According to PBEsol, a neutral O-site vacancy (5-fold site) in Li2BaMnV2O8 (P-3, No. 147) (42-atom cell) has a total spin moment per cell of 15 Bohr magnetons and a largest single-site spin moment (m_max) of 4.021 Bohr magnetons.
At the HSE06 level, V substituting for Nb in NbB2 (P-3m1) (1 in 18) shows a substitutional energy of 0.36 eV.